DFT results

Task: estimate the r²SCAN result for monoclinic SrCuIn (C2/m).
Answer: bulk modulus 37 GPa

Task: estimate the r²SCAN result for cubic ScHfRu$_{2}$ (Fm$\bar{3}$m).
Answer: bulk modulus 184 GPa

Q: What does r²SCAN give for orthorhombic LiGe$_{2}$N$_{3}$ (Cmc2$_{1}$)?
A: The bulk modulus is 136 GPa.

Q: What does r2SCAN+rVV10 give for orthorhombic MoP$_{2}$O$_{8}$ (P2$_{1}$2$_{1}$2)?
A: The bulk modulus is 53 GPa.